Computed values

formula; symmetry; functional; result
pertechnetyl fluoride; P21/c; r²SCAN+rVV10 with independent particles and HSE06's gap; "ion-clamped dielectric constant within the independent-particle approximation (IPA) 5.03; reciprocal dispersive power 15.4; difference in optical absorption threshold between polarizations 0.27 eV; absorption coefficient at 589 nm 0.00 per μm"
LiCaAlN2; P3m1; an independent-particle absorption spectrum (r²SCAN, shifted to HSE06's gap); "ion-clamped dielectric constant within the independent-particle approximation (IPA) 4.74; long-wavelength birefringence in the independent-particle approximation 0.058; independent-particle refractive index in the long-wavelength limit 2.18; reciprocal dispersive power 20.7; difference in optical absorption threshold between polarizations 0.61 eV; theoretical absorption onset offset E_onset − Eg 0.30 eV"